Calculated properties

[a dielectric-dependent hybrid + spin-orbit coupling] Ba0.5Pb0.5SnO3/La0.5Bi0.5In0.25Lu0.75O3 on SrZrO3(001) (remark: this method failed a lab check: barrier for electrons): conduction band step from Ba₀.₅Pb₀.₅SnO₃ to La₀.₅Bi₀.₅In₀.₂₅Lu₀.₇₅O₃ = 1.88 eV
[HSE06 + spin-orbit coupling] In₀.₁₂₅Ga₀.₈₇₅P/GaP heterojunction grown on In₀.₁₂₅Ga₀.₈₇₅P(110): conduction band step from In₀.₁₂₅Ga₀.₈₇₅P to GaP = -0.0187 eV, valence band step from GaP to In₀.₁₂₅Ga₀.₈₇₅P = -0.0109 eV, calculated band gap of In₀.₁₂₅Ga₀.₈₇₅P = 2.19 eV, calculated band gap of GaP = 2.16 eV
[HSE06 + spin-orbit coupling] Zn0.25Cd0.75S/Ge on Ge0.90625Sn0.09375(110) (remark: this method failed a lab check: barrier for electrons): conduction band step from Zn₀.₂₅Cd₀.₇₅S to Ge = 0.135 eV
[HSE06 + spin-orbit coupling] AlAs₀.₈₁₂₅Sb₀.₁₈₇₅/AlAs₀.₅Sb₀.₅ heterojunction grown on InP(001): conduction band step from AlAs₀.₈₁₂₅Sb₀.₁₈₇₅ to AlAs₀.₅Sb₀.₅ = 0.270 eV, valence band step from AlAs₀.₅Sb₀.₅ to AlAs₀.₈₁₂₅Sb₀.₁₈₇₅ = -0.195 eV, calculated band gap of AlAs₀.₈₁₂₅Sb₀.₁₈₇₅ = 1.49 eV, calculated band gap of AlAs₀.₅Sb₀.₅ = 1.57 eV
[HSE06 + spin-orbit coupling] Si₀.₄₆₈₇₅Ge₀.₄₆₈₇₅Sn₀.₀₆₂₅/Si₀.₁₅₆₂₅Ge₀.₈₄₃₇₅ heterojunction grown on Ge(001): conduction band step from Si₀.₄₆₈₇₅Ge₀.₄₆₈₇₅Sn₀.₀₆₂₅ to Si₀.₁₅₆₂₅Ge₀.₈₄₃₇₅ = 0.236 eV, valence band step from Si₀.₁₅₆₂₅Ge₀.₈₄₃₇₅ to Si₀.₄₆₈₇₅Ge₀.₄₆₈₇₅Sn₀.₀₆₂₅ = -0.169 eV, calculated band gap of Si₀.₄₆₈₇₅Ge₀.₄₆₈₇₅Sn₀.₀₆₂₅ = 0.776 eV, calculated band gap of Si₀.₁₅₆₂₅Ge₀.₈₄₃₇₅ = 0.844 eV
[HSE06 + spin-orbit coupling] In₀.₅Al₀.₅As₀.₃₁₂₅P₀.₆₈₇₅/In₀.₁₈₇₅Al₀.₀₆₂₅Ga₀.₇₅As₀.₇₅P₀.₂₅ heterojunction grown on GaAs(110): conduction band step from In₀.₅Al₀.₅As₀.₃₁₂₅P₀.₆₈₇₅ to In₀.₁₈₇₅Al₀.₀₆₂₅Ga₀.₇₅As₀.₇₅P₀.₂₅ = -0.0839 eV, valence band step from In₀.₁₈₇₅Al₀.₀₆₂₅Ga₀.₇₅As₀.₇₅P₀.₂₅ to In₀.₅Al₀.₅As₀.₃₁₂₅P₀.₆₈₇₅ = -0.373 eV, calculated band gap of In₀.₅Al₀.₅As₀.₃₁₂₅P₀.₆₈₇₅ = 1.88 eV, calculated band gap of In₀.₁₈₇₅Al₀.₀₆₂₅Ga₀.₇₅As₀.₇₅P₀.₂₅ = 1.42 eV
[HSE06 + spin-orbit coupling] In₀.₃₁₂₅Ga₀.₆₈₇₅As/Al₀.₈₁₂₅Ga₀.₁₈₇₅As₀.₈₇₅Sb₀.₁₂₅ heterojunction grown on GaAs(001): conduction band step from In₀.₃₁₂₅Ga₀.₆₈₇₅As to Al₀.₈₁₂₅Ga₀.₁₈₇₅As₀.₈₇₅Sb₀.₁₂₅ = 0.432 eV, valence band step from Al₀.₈₁₂₅Ga₀.₁₈₇₅As₀.₈₇₅Sb₀.₁₂₅ to In₀.₃₁₂₅Ga₀.₆₈₇₅As = 0.312 eV, calculated band gap of In₀.₃₁₂₅Ga₀.₆₈₇₅As = 0.878 eV, calculated band gap of Al₀.₈₁₂₅Ga₀.₁₈₇₅As₀.₈₇₅Sb₀.₁₂₅ = 1.62 eV
[a dielectric-dependent hybrid + spin-orbit coupling] La0.5Y0.5ScO3/NaNbO3 on NaNbO3(001) (remark: this method failed a lab check: barrier for electrons): conduction band step from La₀.₅Y₀.₅ScO₃ to NaNbO₃ = -3.19 eV
[HSE06 + spin-orbit coupling] In₀.₈₇₅Ga₀.₁₂₅As/In₀.₀₆₂₅Ga₀.₉₃₇₅Sb heterojunction grown on GaSb(110): conduction band step from In₀.₈₇₅Ga₀.₁₂₅As to In₀.₀₆₂₅Ga₀.₉₃₇₅Sb = 0.922 eV, valence band step from In₀.₀₆₂₅Ga₀.₉₃₇₅Sb to In₀.₈₇₅Ga₀.₁₂₅As = -0.589 eV, calculated band gap of In₀.₈₇₅Ga₀.₁₂₅As = 0.177 eV, calculated band gap of In₀.₀₆₂₅Ga₀.₉₃₇₅Sb = 0.510 eV
[a dielectric-dependent hybrid + spin-orbit coupling] Ca₀.₅Pb₀.₅HfO₃/Ba₀.₅Ca₀.₅ZrO₃ heterojunction grown on Ca₀.₅Pb₀.₅HfO₃(001) (remark: this method failed a lab check: barrier for electrons): conduction band step from Ca₀.₅Pb₀.₅HfO₃ to Ba₀.₅Ca₀.₅ZrO₃ = -0.386 eV
[HSE06 + spin-orbit coupling] Si/Si₀.₀₆₂₅Ge₀.₉₃₇₅ heterojunction grown on Si₀.₅Ge₀.₅(001): conduction band step from Si to Si₀.₀₆₂₅Ge₀.₉₃₇₅ = 0.670 eV, valence band step from Si₀.₀₆₂₅Ge₀.₉₃₇₅ to Si = -0.721 eV, calculated band gap of Si = 0.793 eV, calculated band gap of Si₀.₀₆₂₅Ge₀.₉₃₇₅ = 0.741 eV
[HSE06 + spin-orbit coupling] Ge/Si0.65625Ge0.34375 on Ge(001): conduction band step from Ge to Si₀.₆₅₆₂₅Ge₀.₃₄₃₇₅ = -0.480 eV, valence band step from Si₀.₆₅₆₂₅Ge₀.₃₄₃₇₅ to Ge = 0.354 eV, calculated band gap of Ge = 0.716 eV, calculated band gap of Si₀.₆₅₆₂₅Ge₀.₃₄₃₇₅ = 0.589 eV